| Crystal | Symmetry | Method | Result |
|---|---|---|---|
| monoclinic Cs2MgTiTe4 | No. 15 | r2SCAN+rVV10 | E_form -1.09 eV atom⁻¹ |
| cubic MgIn3N4 | No. 215 | r2SCAN+rVV10, from the Fermi surface | average Drude plasma frequency 2.89 eV |
| orthorhombic Li3ScTiV3Co5Ge5 | No. 44 | r2SCAN+rVV10 | bulk modulus B 162 GPa |
| orthorhombic LiCaSb | No. 62 | r2SCAN with the gap of HSE06, with independent particles | thin-film extinction coefficient (k) at λ = 365 nm 2.41; optical constant n of the film at a wavelength of 365 nm 3.69 |